Crystal, Space group, Case, Theory, Remark, Ionization potential [eV]
rhombohedral Bi2Se3, -, "2D sheet, 3-layer-thick film", PBE+D3(BJ), -, 5.5
GaSe, -, "neutral Se vacancy in a sheet, 36-atom cell", revPBE+D3(BJ), -, 5.2
tetragonal BeCdP4Sn2, I-4, "(1 0 0)-oriented surface, thickness t = 11.3 Å", GGA-PBE, -, 4.9
wurtzite BeO, P63mc, "(11-20) surface, 10.8 Å film", SCAN, -, 7.7
Mg3P2, P-3m1, "(10-11) surface, 12.5 Å film", GGA-PBE, -, 5.5
monoclinic CdSe2Zn, Cm, "(0 1 0)-oriented surface, thickness t = 6.2 Å", HSE, -, 6.4
SbInSeTe2, -, sheet, r²SCAN, doubtful, 4.9
MoS2, -, sheet, GGA-PBEsol, -, 6.0
YNbO4, Imm2, "(010) surface, 13.2 Å film", HSE06@PBE, -, 7.8
tetragonal AgInTe2, P-42_1m, "(1 0 0)-oriented surface, thickness t = 14.7 Å", GGA-PBE, -, 5.1
rhombohedral Cd2SeTe, R3m, "(11-20)-oriented surface, thickness t = 6.7 Å", HSE06@PBE, -, 5.9
monoclinic GeSi2, C2/m, "(1 0 0)-oriented surface, H-terminated 11.7 Å slab", HSE, -, 5.0